Relaxed structures from a DFT study of Li on Al's site next to Zn on Al's site in AlN (P63mc)

They can include metastable forms and reference structures, such as a clean host or a free molecule. Learned potentials proposed many of the starting structures, and made any amorphous part.

A periodic cell (Al148LiN150Zn, net moment 3 μB), relaxed in r2SCAN:
300
Lattice="15.5355 0 0 -7.7677 13.4541 0 0 0 14.9367" pbc="T T T"
Al 0 1.794 0.002
Al 3.106 1.795 0.002
Al 6.213 1.793 0.003
Al 9.32 1.791 0.003
Al 12.428 1.792 0.003
Al -1.553 4.483 0.002
Al 1.553 4.484 0.002
Al 4.658 4.484 0.002
Al -3.105 7.175 -0.001
Al 0.001 7.176 0.003
Al 3.105 7.176 0.003
Al -4.661 9.869 -0.001
Al -1.552 9.868 0.004
Al 1.553 9.867 0.003
Al 4.657 9.868 0.003
Al -6.215 12.559 0.002
Al -3.106 12.559 0.003
Al 0 12.557 0.003
Al 3.106 12.557 0.003
Al 6.212 12.558 0.003
N 0 1.794 1.901
N 3.107 1.795 1.901
N 6.214 1.794 1.9
N 9.321 1.792 1.9
N 12.428 1.793 1.901
N -1.552 4.484 1.9
N 1.554 4.485 1.901
N 4.659 4.484 1.898
N 7.767 4.486 1.894
N 10.877 4.484 1.896
N -3.105 7.176 1.897
N 0.001 7.176 1.901
N 3.107 7.177 1.9
N 6.215 7.175 1.894
N 9.321 7.176 1.887
N -4.659 9.869 1.897
N -1.552 9.868 1.901
N 1.554 9.867 1.902
N 4.658 9.868 1.9
N 7.767 9.869 1.896
N -6.215 12.559 1.9
N -3.106 12.558 1.901
N 0 12.558 1.902
N 3.106 12.557 1.901
N 6.213 12.558 1.901
Al 1.554 0.899 2.491
Al 4.661 0.899 2.491
Al 7.767 0.898 2.493
Al 10.874 0.897 2.491
Al 13.982 0.897 2.491
Al 0.001 3.588 2.491
Al 3.108 3.589 2.492
Al 6.214 3.589 2.489
Al 9.32 3.588 2.484
Al 12.429 3.587 2.488
Al -1.551 6.278 2.487
Al 1.555 6.279 2.491
Al 4.662 6.278 2.489
Al 7.769 6.28 2.491
Al 10.874 6.279 2.48
Al -3.106 8.971 2.484
Al 0.001 8.97 2.491
Al 3.107 8.969 2.493
Al 6.213 8.969 2.484
Al 9.32 8.969 2.48
Al -4.661 11.663 2.487
Al -1.553 11.662 2.491
Al 1.553 11.661 2.492
Al 4.66 11.66 2.491
Al 7.767 11.662 2.488
N 1.554 0.899 4.39
N 4.66 0.898 4.389
N 7.768 0.898 4.391
N 10.876 0.896 4.389
N 13.983 0.898 4.39
N 0.001 3.588 4.39
N 3.107 3.588 4.391
N 6.212 3.588 4.383
N 9.324 3.585 4.379
N 12.432 3.586 4.387
N -1.549 6.277 4.385
N 1.554 6.278 4.389
N 4.659 6.277 4.383
N 7.771 6.281 4.392
N 10.882 6.276 4.377
N -3.105 8.971 4.384
N 0.001 8.97 4.39
N 3.108 8.97 4.391
N 6.213 8.974 4.379
N 9.322 8.978 4.377
N -4.66 11.666 4.385
N -1.553 11.662 4.39
N 1.553 11.661 4.391
N 4.66 11.662 4.389
N 7.767 11.665 4.387
Al 0 1.795 4.979
Al 3.108 1.796 4.98
Al 6.214 1.797 4.981
Al 9.322 1.795 4.981
Al 12.428 1.793 4.978
Al -1.552 4.484 4.977
Al 1.555 4.485 4.98
Al 4.664 4.487 4.981
Al 7.769 4.482 4.988
Al 10.874 4.481 4.965
Al -3.102 7.176 4.966
Al 0.003 7.176 4.977
Al 3.109 7.174 4.981
Al 6.212 7.179 4.988
Al 9.33 7.181 4.974
Al -4.658 9.871 4.966
Al -1.551 9.868 4.978
Al 1.555 9.867 4.98
Al 4.662 9.867 4.981
Al 7.764 9.868 4.965
Al -6.214 12.559 4.977
Al -3.106 12.56 4.977
Al 0.001 12.559 4.98
Al 3.107 12.558 4.979
Al 6.213 12.558 4.978
N 9.421 7.233 6.849
N -0.001 1.794 6.879
N 3.104 1.793 6.88
N 6.205 1.78 6.879
N 9.331 1.778 6.88
N 12.43 1.792 6.879
N 7.771 4.378 6.86
N -1.553 4.484 6.879
N 1.551 4.483 6.88
N 4.658 4.483 6.882
N 10.878 4.475 6.867
N -3.08 7.18 6.867
N 0.002 7.177 6.877
N 3.09 7.176 6.879
N 6.123 7.232 6.86
N -4.643 9.888 6.867
N -1.55 9.869 6.879
N 1.552 9.868 6.88
N 4.651 9.883 6.88
N 7.761 9.874 6.867
N -6.215 12.559 6.879
N -3.106 12.559 6.877
N 0 12.556 6.88
N 3.106 12.557 6.879
N 6.213 12.56 6.879
Al 10.89 6.279 7.414
Al 9.329 8.983 7.414
Al 1.552 0.899 7.468
Al 4.657 0.895 7.467
Al 7.767 0.898 7.465
Al 10.877 0.892 7.468
Al 13.983 0.898 7.465
Al 0 3.586 7.468
Al 3.107 3.588 7.468
Al 6.213 3.58 7.469
Al 9.321 3.575 7.467
Al 12.429 3.586 7.462
Al -1.545 6.277 7.464
Al 1.55 6.277 7.467
Al 4.653 6.282 7.469
Zn 7.788 6.291 7.456
Al -3.103 8.972 7.458
Al 0.002 8.97 7.465
Al 3.107 8.969 7.465
Al 6.203 8.976 7.467
Al -4.658 11.669 7.464
Al -1.553 11.663 7.465
Al 1.554 11.661 7.467
Al 4.657 11.666 7.468
Al 7.766 11.663 7.462
N 11.05 6.18 9.311
N 9.323 9.171 9.31
N 1.55 0.897 9.369
N 4.653 0.892 9.369
N 7.765 0.891 9.369
N 10.876 0.892 9.371
N 13.982 0.898 9.368
N -0.002 3.586 9.369
N 3.101 3.585 9.37
N 6.194 3.56 9.372
N 9.321 3.571 9.375
N 12.434 3.576 9.367
N 7.616 6.192 9.436
N -1.539 6.277 9.367
N 1.545 6.275 9.369
N 4.626 6.276 9.372
N -3.1 8.974 9.366
N 0.001 8.97 9.368
N 3.1 8.97 9.369
N 6.199 8.978 9.375
N -4.655 11.675 9.367
N -1.553 11.661 9.368
N 1.552 11.66 9.369
N 4.656 11.665 9.371
N 7.76 11.672 9.367
Li 9.278 7.152 9.819
Al 0 1.794 9.959
Al 3.104 1.794 9.958
Al 6.207 1.778 9.961
Al 9.319 1.778 9.96
Al 12.427 1.783 9.962
Al 7.752 4.425 9.977
Al 10.867 4.435 9.981
Al -1.553 4.483 9.959
Al 1.551 4.483 9.958
Al 4.656 4.482 9.958
Al -3.065 7.199 9.98
Al 0.008 7.18 9.962
Al 3.09 7.178 9.961
Al 6.155 7.192 9.977
Al -4.619 9.892 9.979
Al -1.544 9.873 9.958
Al 1.552 9.869 9.958
Al 4.646 9.873 9.96
Al 7.721 9.885 9.981
Al -6.216 12.56 9.959
Al -3.1 12.563 9.962
Al 0.001 12.555 9.958
Al 3.103 12.555 9.96
Al 6.203 12.563 9.962
N -0.002 1.793 11.859
N 3.105 1.792 11.859
N 6.211 1.786 11.861
N 9.321 1.788 11.861
N 12.428 1.791 11.86
N -1.555 4.484 11.859
N 1.551 4.484 11.859
N 4.657 4.483 11.86
N 7.765 4.463 11.872
N 10.875 4.475 11.866
N -3.098 7.18 11.864
N -0.001 7.177 11.86
N 3.098 7.177 11.861
N 6.194 7.184 11.872
N 9.325 7.178 11.926
N -4.653 9.873 11.864
N -1.553 9.867 11.858
N 1.551 9.867 11.858
N 4.654 9.87 11.861
N 7.759 9.872 11.866
N -6.216 12.557 11.859
N -3.107 12.557 11.86
N -0.001 12.555 11.858
N 3.105 12.556 11.86
N 6.211 12.559 11.86
Al 1.552 0.898 12.449
Al 0 3.587 12.449
Al 3.104 3.587 12.448
Al 7.756 6.273 12.415
Al 10.879 6.276 12.433
Al 9.321 8.975 12.433
Al 1.552 11.66 12.45
Al 4.658 0.896 12.451
Al 7.766 0.894 12.45
Al 10.874 0.894 12.451
Al 13.982 0.897 12.451
Al 6.205 3.58 12.453
Al 9.32 3.579 12.458
Al 12.432 3.583 12.453
Al -1.548 6.276 12.454
Al 1.551 6.277 12.451
Al 4.649 6.276 12.453
Al -3.103 8.972 12.458
Al 0 8.97 12.451
Al 3.103 8.97 12.45
Al 6.206 8.973 12.458
Al -4.661 11.667 12.454
Al -1.553 11.661 12.451
Al 4.657 11.661 12.451
Al 7.765 11.666 12.453
N 1.552 0.898 14.348
N 4.659 0.897 14.349
N 7.767 0.896 14.349
N 10.875 0.896 14.349
N 13.982 0.897 14.349
N 0 3.587 14.348
N 3.105 3.587 14.347
N 6.21 3.585 14.35
N 12.431 3.585 14.349
N -1.551 6.278 14.35
N 1.552 6.278 14.349
N 4.656 6.277 14.35
N 7.764 6.277 14.333
N 10.881 6.276 14.343
N 0 8.97 14.349
N 3.105 8.97 14.349
N 9.321 8.977 14.343
N -4.661 11.663 14.35
N -1.554 11.66 14.349
N 1.552 11.66 14.349
N 4.659 11.661 14.349
N 7.766 11.664 14.349
N 9.322 3.584 14.352
N -3.105 8.971 14.352
N 6.211 8.973 14.352
Al 7.766 4.485 14.932
Al 10.876 4.483 14.935
Al 6.213 7.175 14.932
Al 9.319 7.175 14.917
Al 7.766 9.869 14.935

A periodic cell (Al148LiN150Zn, charge -1, net moment 2 μB), relaxed in r2SCAN:
300
Lattice="15.5355 0 0 -7.7677 13.4541 0 0 0 14.9367" pbc="T T T"
Al -0.008 1.791 0.003
Al 3.104 1.795 0.003
Al 6.21 1.804 0.004
Al 9.326 1.8 0
Al -1.553 4.486 0.003
Al 1.552 4.483 0.003
Al 4.658 4.484 0.003
Al 7.762 4.491 0.003
Al -3.108 7.176 0.001
Al -0.003 7.167 0.006
Al 3.113 7.169 0.004
Al 6.215 7.169 0.003
Al 9.319 7.175 0
Al 1.562 9.799 0.028
Al -4.662 9.867 0.001
Al -1.551 9.869 -0.001
Al 4.668 9.869 0
Al -6.214 12.558 0.003
Al -3.117 12.561 0.006
Al -0.054 12.6 0.028
N 0.001 1.795 1.904
N 3.103 1.796 1.903
N 6.2 1.815 1.903
N 9.306 1.814 1.908
N 12.441 1.818 1.905
N -1.551 4.488 1.903
N 1.552 4.482 1.903
N 4.657 4.484 1.903
N 7.761 4.493 1.905
N 10.873 4.49 1.903
N -3.109 7.176 1.902
N -0.012 7.158 1.902
N 3.118 7.154 1.903
N 6.217 7.167 1.905
N 9.321 7.176 1.902
N 1.555 9.738 1.872
N 4.669 9.845 1.908
N -4.662 9.866 1.902
N -1.555 9.866 1.899
N 7.771 9.863 1.903
N -6.211 12.559 1.903
N -3.129 12.558 1.902
N -0.111 12.624 1.872
N 6.24 12.557 1.905
N 3.187 12.605 2.065
Al 1.552 0.897 2.49
Al 4.66 0.898 2.488
Al 7.756 0.906 2.492
Al 13.978 0.896 2.486
Al 10.875 0.952 2.486
Al -0.002 3.587 2.49
Al 3.106 3.588 2.491
Al 6.21 3.595 2.494
Al 9.315 3.597 2.49
Al 12.431 3.598 2.488
Al -1.557 6.276 2.493
Al 1.553 6.279 2.488
Al 4.664 6.273 2.494
Al 7.768 6.28 2.493
Al 10.874 6.281 2.489
Al -3.105 8.972 2.488
Al 0.002 8.96 2.49
Al 3.108 8.956 2.492
Al 6.218 8.96 2.49
Al 9.322 8.969 2.489
Zn 1.527 11.646 2.468
Al 4.707 11.634 2.486
Al -4.666 11.66 2.493
Al -1.562 11.668 2.49
Al 7.777 11.659 2.488
N 1.553 0.897 4.392
N 4.658 0.898 4.391
N 7.763 0.906 4.397
N 10.877 0.915 4.398
N 13.984 0.899 4.391
N -0.001 3.589 4.392
N 3.106 3.588 4.392
N 6.212 3.592 4.395
N 9.319 3.595 4.393
N 12.429 3.596 4.392
N -1.556 6.279 4.394
N 1.553 6.277 4.391
N 4.663 6.276 4.395
N 7.769 6.28 4.394
N 10.875 6.282 4.391
N -3.107 8.97 4.391
N -0.002 8.966 4.394
N 3.111 8.962 4.397
N 6.219 8.966 4.393
N 9.323 8.969 4.391
N -4.662 11.659 4.394
N -1.558 11.661 4.394
N 4.676 11.654 4.398
N 7.774 11.659 4.392
N 1.561 11.665 4.507
Al -0.001 1.794 4.978
Al 3.106 1.794 4.979
Al 6.212 1.797 4.979
Al 9.318 1.798 4.979
Al 12.432 1.8 4.978
Al -1.554 4.487 4.981
Al 1.552 4.485 4.979
Al 4.659 4.485 4.982
Al 7.767 4.487 4.981
Al 10.874 4.487 4.979
Al -3.107 7.178 4.98
Al -0.001 7.176 4.978
Al 3.107 7.174 4.979
Al 6.215 7.175 4.982
Al 9.322 7.177 4.981
Al -4.66 9.866 4.98
Al -1.551 9.869 4.977
Al 1.557 9.866 4.978
Al 4.661 9.863 4.979
Al 7.769 9.866 4.979
Al -6.213 12.557 4.981
Al -3.107 12.558 4.978
Al 0 12.562 4.978
Al 3.116 12.564 4.97
Al 6.221 12.559 4.978
N 0 1.795 6.879
N 3.105 1.795 6.88
N 6.209 1.798 6.88
N 9.321 1.798 6.88
N 12.432 1.799 6.879
N -1.554 4.485 6.881
N 1.552 4.484 6.88
N 4.658 4.484 6.882
N 7.766 4.487 6.881
N 10.875 4.487 6.88
N -3.109 7.176 6.88
N -0.002 7.172 6.879
N 3.107 7.171 6.88
N 6.214 7.175 6.881
N 9.321 7.176 6.882
N -4.662 9.866 6.88
N -1.556 9.866 6.879
N 1.554 9.856 6.888
N 4.663 9.866 6.88
N 7.769 9.866 6.88
N -6.215 12.558 6.881
N -3.112 12.559 6.879
N -0.009 12.564 6.888
N 3.121 12.566 6.883
N 6.219 12.559 6.879
Al 1.559 11.664 7.445
Al 1.552 0.898 7.47
Al 4.659 0.898 7.468
Al 7.766 0.902 7.465
Al 10.877 0.899 7.467
Al 13.981 0.898 7.469
Al -0.001 3.587 7.47
Al 3.105 3.588 7.47
Al 6.213 3.589 7.469
Al 9.321 3.589 7.469
Al 12.428 3.589 7.47
Al -1.555 6.278 7.469
Al 1.553 6.278 7.468
Al 4.66 6.278 7.469
Al 7.767 6.279 7.471
Al 10.874 6.279 7.471
Al -3.108 8.97 7.468
Al -0.001 8.968 7.465
Al 3.109 8.967 7.465
Al 6.215 8.97 7.469
Al 9.32 8.97 7.471
Al -4.662 11.661 7.469
Al -1.557 11.661 7.465
Al 4.663 11.663 7.467
Al 7.767 11.66 7.47
N 1.551 0.897 9.369
N 4.657 0.898 9.367
N 7.765 0.903 9.362
N 10.874 0.899 9.365
N 13.98 0.897 9.366
N -0.002 3.587 9.369
N 3.105 3.587 9.369
N 6.212 3.59 9.368
N 9.32 3.591 9.366
N 12.426 3.588 9.368
N -1.556 6.277 9.368
N 1.552 6.277 9.367
N 4.661 6.277 9.368
N 7.767 6.279 9.369
N 10.873 6.279 9.37
N -3.111 8.968 9.367
N -0.005 8.966 9.364
N 3.11 8.965 9.362
N 6.215 8.969 9.366
N 9.32 8.97 9.37
N -4.664 11.66 9.368
N -1.56 11.659 9.364
N 1.555 11.662 9.358
N 4.662 11.66 9.365
N 7.766 11.66 9.368
Al 1.554 9.864 9.937
Al -0.003 12.561 9.937
Al -0.005 1.792 9.962
Al 3.104 1.793 9.96
Al 6.212 1.795 9.957
Al 9.322 1.795 9.958
Al 12.426 1.792 9.964
Al -1.557 4.483 9.96
Al 1.551 4.484 9.96
Al 4.659 4.485 9.959
Al 7.767 4.485 9.96
Al 10.873 4.483 9.962
Al -3.109 7.175 9.959
Al -0.002 7.173 9.955
Al 3.107 7.175 9.957
Al 6.213 7.177 9.96
Al 9.32 7.176 9.961
Al -4.663 9.867 9.959
Al -1.556 9.866 9.953
Al 4.661 9.868 9.958
Al 7.765 9.867 9.962
Al -6.218 12.557 9.96
Al -3.111 12.558 9.955
Al 3.11 12.56 9.96
Al 6.21 12.557 9.964
N 9.314 1.797 11.847
N -1.556 9.866 11.85
N 1.553 9.856 11.834
N 4.659 9.861 11.847
N -0.01 12.563 11.834
N -0.003 1.793 11.86
N 3.103 1.794 11.859
N 6.207 1.796 11.854
N 12.429 1.793 11.854
N -1.556 4.484 11.858
N 1.551 4.483 11.859
N 4.657 4.484 11.857
N 7.765 4.486 11.856
N 10.873 4.484 11.861
N -3.109 7.176 11.858
N -0.002 7.171 11.853
N 3.105 7.17 11.854
N 6.213 7.174 11.856
N 9.32 7.176 11.86
N -4.662 9.866 11.858
N 7.765 9.866 11.861
N -6.217 12.557 11.858
N -3.113 12.559 11.853
N 3.106 12.558 11.863
N 6.213 12.559 11.854
Al 4.659 0.898 12.448
Al 7.768 0.902 12.441
Al 3.105 3.587 12.449
Al 6.213 3.589 12.448
Al -1.555 6.277 12.447
Al 1.552 6.278 12.448
Al 4.66 6.278 12.448
Al 7.765 6.278 12.45
Al -3.108 8.97 12.448
Al -0.001 8.968 12.435
Al 3.11 8.968 12.441
Al -4.664 11.661 12.447
Al -1.556 11.662 12.435
Al 1.551 11.659 12.389
Al 1.549 0.896 12.451
Al 10.868 0.9 12.488
Al 13.974 0.893 12.455
Al -0.004 3.586 12.451
Al 9.318 3.584 12.456
Al 12.425 3.581 12.456
Al 10.873 6.277 12.451
Al 6.208 8.97 12.456
Al 9.318 8.97 12.451
Al 4.659 11.655 12.488
Al 7.76 11.662 12.456
N 4.657 0.9 14.349
N 7.756 0.916 14.334
N 10.858 1.008 14.334
N 3.105 3.587 14.349
N 6.208 3.594 14.346
N -1.555 6.28 14.346
N 1.553 6.276 14.349
N 4.662 6.272 14.346
N 7.767 6.279 14.348
N 10.874 6.282 14.349
N -3.108 8.97 14.347
N -0.013 8.954 14.329
N 3.117 8.952 14.334
N 9.323 8.969 14.349
N 1.347 11.542 14.272
N 4.747 11.592 14.334
N -4.661 11.66 14.346
N -1.574 11.658 14.329
N 1.553 0.899 14.35
N 13.982 0.898 14.353
N 0 3.588 14.35
N 9.304 3.611 14.351
N 12.437 3.605 14.351
N 6.225 8.945 14.351
N 7.786 11.661 14.351
Al 12.409 1.789 14.934
Al 10.872 4.481 14.935
Al 7.762 9.867 14.935
Al 6.199 12.544 14.934
Li 3.182 12.602 14.878

A periodic cell (Al148LiN150Zn, charge -2, net moment 1 μB), relaxed in r2SCAN:
300
Lattice="15.5355 0 0 -7.7677 13.4541 0 0 0 14.9367" pbc="T T T"
Al -0.006 1.792 0.003
Al 3.106 1.795 0.003
Al 6.219 1.79 0.002
Al -1.553 4.487 0.003
Al 1.553 4.485 0.003
Al 4.658 4.484 0.002
Al 7.761 4.486 0.002
Al -3.107 7.175 -0.001
Al -0.005 7.173 0.004
Al 3.105 7.183 0.002
Al 6.211 7.171 0.002
Al 9.318 7.174 0
Al -4.662 9.868 -0.001
Al -6.213 12.558 0.003
Al -3.112 12.556 0.004
N 0.004 1.797 1.905
N 3.104 1.797 1.904
N 6.199 1.815 1.903
N 9.307 1.813 1.906
N 12.447 1.823 1.906
N -1.55 4.489 1.905
N 1.553 4.482 1.904
N 4.658 4.484 1.903
N 7.761 4.493 1.905
N 10.873 4.49 1.903
N -3.111 7.175 1.902
N -0.013 7.153 1.905
N 3.117 7.153 1.903
N 6.217 7.167 1.905
N 9.319 7.175 1.902
N 1.551 9.737 1.862
N 4.67 9.846 1.906
N -4.664 9.865 1.902
N -1.56 9.864 1.897
N 7.77 9.863 1.903
N -6.21 12.56 1.905
N -3.134 12.559 1.905
N -0.114 12.621 1.862
N 6.247 12.56 1.906
N 3.197 12.61 2.086
Zn 1.53 11.648 2.447
Al 1.553 0.897 2.489
Al 4.662 0.896 2.485
Al 7.758 0.894 2.478
Al 13.978 0.896 2.484
Al 10.879 0.951 2.477
Al -0.001 3.588 2.489
Al 3.106 3.588 2.49
Al 6.21 3.592 2.49
Al 9.314 3.593 2.486
Al 12.432 3.598 2.487
Al -1.557 6.277 2.491
Al 1.553 6.282 2.485
Al 4.661 6.275 2.49
Al 7.767 6.279 2.492
Al 10.873 6.279 2.488
Al -3.104 8.972 2.484
Al 0.005 8.963 2.477
Al 3.099 8.964 2.478
Al 6.214 8.962 2.486
Al 9.32 8.969 2.488
Al 4.709 11.638 2.477
Al -4.665 11.66 2.491
Al -1.557 11.669 2.477
Al 7.778 11.66 2.487
N 1.554 0.897 4.393
N 4.658 0.899 4.39
N 7.763 0.905 4.39
N 10.878 0.919 4.395
N 13.985 0.9 4.391
N 0 3.589 4.393
N 3.106 3.588 4.392
N 6.212 3.592 4.394
N 9.319 3.596 4.391
N 12.43 3.597 4.392
N -1.557 6.279 4.394
N 1.553 6.277 4.39
N 4.663 6.276 4.394
N 7.769 6.28 4.394
N 10.873 6.281 4.391
N -3.109 8.969 4.389
N -0.004 8.965 4.389
N 3.111 8.962 4.39
N 6.219 8.965 4.391
N 9.322 8.968 4.391
N -4.663 11.658 4.394
N -1.56 11.66 4.389
N 4.68 11.653 4.395
N 7.775 11.658 4.392
N 1.559 11.664 4.506
Al -0.001 1.794 4.977
Al 3.107 1.794 4.978
Al 6.215 1.794 4.974
Al 9.317 1.795 4.972
Al 12.431 1.799 4.975
Al -1.554 4.487 4.98
Al 1.553 4.486 4.978
Al 4.66 4.485 4.981
Al 7.767 4.486 4.979
Al 10.873 4.486 4.977
Al -3.108 7.178 4.978
Al -0.001 7.179 4.974
Al 3.107 7.177 4.974
Al 6.214 7.176 4.979
Al 9.321 7.176 4.98
Al -4.66 9.866 4.978
Al -1.549 9.87 4.97
Al 1.555 9.87 4.969
Al 4.658 9.864 4.972
Al 7.767 9.866 4.977
Al -6.213 12.557 4.98
Al -3.105 12.556 4.974
Al 0.003 12.559 4.969
Al 3.113 12.562 4.959
Al 6.219 12.558 4.975
N 0.001 1.795 6.878
N 3.105 1.795 6.879
N 6.209 1.798 6.876
N 9.32 1.797 6.876
N 12.432 1.799 6.877
N -1.554 4.485 6.88
N 1.552 4.484 6.879
N 4.659 4.484 6.881
N 7.766 4.487 6.88
N 10.874 4.487 6.879
N -3.11 7.176 6.88
N -0.002 7.172 6.876
N 3.107 7.171 6.876
N 6.214 7.175 6.88
N 9.32 7.176 6.881
N -4.663 9.866 6.88
N -1.557 9.866 6.874
N 1.553 9.854 6.881
N 4.662 9.865 6.876
N 7.769 9.866 6.879
N -6.215 12.558 6.88
N -3.112 12.559 6.876
N -0.012 12.565 6.881
N 3.122 12.567 6.875
N 6.22 12.559 6.877
Al 1.558 11.664 7.436
Al 1.552 0.897 7.469
Al 4.66 0.897 7.466
Al 7.766 0.898 7.463
Al 10.876 0.896 7.465
Al 13.98 0.897 7.467
Al -0.001 3.588 7.469
Al 3.105 3.588 7.469
Al 6.213 3.588 7.468
Al 9.321 3.586 7.468
Al 12.427 3.588 7.47
Al -1.554 6.279 7.468
Al 1.553 6.28 7.466
Al 4.659 6.279 7.468
Al 7.766 6.279 7.471
Al 10.874 6.278 7.471
Al -3.106 8.971 7.467
Al 0 8.97 7.463
Al 3.106 8.969 7.463
Al 6.212 8.971 7.468
Al 9.32 8.97 7.471
Al -4.661 11.661 7.468
Al -1.554 11.662 7.463
Al 4.66 11.664 7.465
Al 7.766 11.661 7.47
N 1.554 11.662 9.344
N 1.551 0.897 9.368
N 4.658 0.898 9.364
N 7.765 0.902 9.358
N 10.874 0.898 9.361
N 13.981 0.897 9.363
N -0.002 3.587 9.368
N 3.105 3.588 9.369
N 6.212 3.589 9.367
N 9.32 3.59 9.365
N 12.426 3.588 9.367
N -1.556 6.277 9.367
N 1.552 6.277 9.364
N 4.66 6.278 9.367
N 7.766 6.279 9.369
N 10.873 6.278 9.37
N -3.111 8.968 9.366
N -0.005 8.967 9.36
N 3.109 8.966 9.358
N 6.214 8.969 9.365
N 9.319 8.969 9.37
N -4.664 11.66 9.367
N -1.559 11.658 9.36
N 4.66 11.661 9.361
N 7.766 11.66 9.367
Al 1.554 9.871 9.947
Al 0.003 12.556 9.947
Al -0.005 1.792 9.962
Al 3.106 1.793 9.96
Al 6.215 1.792 9.958
Al 9.322 1.79 9.96
Al 12.423 1.789 9.964
Al -1.557 4.483 9.961
Al 1.551 4.486 9.96
Al 4.66 4.485 9.96
Al 7.768 4.483 9.961
Al 10.873 4.481 9.964
Al -3.108 7.176 9.961
Al -0.001 7.178 9.957
Al 3.105 7.179 9.958
Al 6.211 7.178 9.961
Al 9.319 7.175 9.962
Al -4.662 9.867 9.961
Al -1.553 9.868 9.957
Al 4.657 9.871 9.96
Al 7.763 9.868 9.964
Al -6.218 12.556 9.961
Al -3.107 12.556 9.957
Al 3.102 12.555 9.971
Al 6.207 12.556 9.964
N 9.315 1.796 11.846
N 1.552 9.855 11.831
N 4.658 9.862 11.846
N -0.012 12.563 11.831
N -0.001 1.794 11.859
N 3.104 1.794 11.858
N 6.208 1.796 11.853
N 12.431 1.794 11.851
N -1.556 4.484 11.857
N 1.551 4.484 11.858
N 4.658 4.484 11.857
N 7.765 4.485 11.857
N 10.872 4.483 11.861
N -3.11 7.175 11.858
N -0.003 7.17 11.851
N 3.105 7.17 11.853
N 6.212 7.175 11.857
N 9.319 7.175 11.86
N -4.664 9.866 11.858
N -1.557 9.865 11.85
N 7.764 9.866 11.861
N -6.217 12.557 11.857
N -3.114 12.559 11.851
N 3.101 12.555 11.86
N 6.214 12.561 11.851
Al 7.771 0.891 12.446
Al 3.105 3.588 12.449
Al 6.213 3.585 12.45
Al 4.657 6.281 12.45
Al 0.004 8.973 12.45
Al 3.103 8.976 12.446
Al -1.549 11.663 12.45
Al 1.55 0.896 12.451
Al 4.661 0.895 12.45
Al 10.869 0.889 12.497
Al 13.973 0.893 12.456
Al -0.004 3.586 12.451
Al 9.319 3.577 12.459
Al 12.425 3.578 12.459
Al -1.554 6.278 12.451
Al 1.551 6.282 12.45
Al 7.764 6.277 12.451
Al 10.873 6.275 12.453
Al -3.105 8.971 12.451
Al 6.203 8.974 12.459
Al 9.317 8.971 12.453
Al -4.662 11.662 12.451
Al 1.541 11.654 12.485
Al 4.65 11.661 12.497
Al 7.757 11.664 12.459
N 4.654 0.9 14.349
N 7.756 0.908 14.334
N 10.872 1.018 14.335
N 3.105 3.587 14.349
N 6.207 3.591 14.348
N -1.557 6.275 14.347
N 1.552 6.273 14.349
N 4.658 6.272 14.348
N 7.765 6.278 14.349
N -0.023 8.936 14.335
N -3.114 8.966 14.348
N 3.11 8.955 14.334
N 1.422 11.585 14.306
N 4.763 11.598 14.335
N -4.667 11.661 14.347
N -1.594 11.659 14.335
N 1.555 0.9 14.35
N 13.988 0.902 14.352
N 0.003 3.589 14.35
N 9.303 3.609 14.353
N 12.441 3.608 14.352
N 10.872 6.279 14.351
N 6.222 8.945 14.353
N 9.32 8.968 14.35
N 7.791 11.663 14.352
Li 3.069 12.536 14.807
Al 9.33 1.783 14.929
Al 12.409 1.787 14.932
Al 10.872 4.476 14.933
Al -1.546 9.872 14.928
Al 1.543 9.877 14.932
Al 4.655 9.881 14.929
Al 7.758 9.87 14.933
Al 0.003 12.544 14.932
Al 6.197 12.545 14.932
